Computed values

Calculations on LiMnC2O6 (space group R-3) with rMS-RPBEl yield a mean density of states in a window of roughly ±0.2 eV centred on E_F of 0.535 states/eV per atom, a near-E_F spin polarization of 100 % and a highest spin moment of any atom of 3.798 μB. With DFT (LDA), we obtain for monoclinic Cr5Te8 (space group C2/m) a mean density of states in a window of roughly ±0.4 eV centred on E_F of 0.486 states/eV per atom, a near-E_F spin polarization of 67.48 % and a highest spin moment of any atom of 2.874 μB.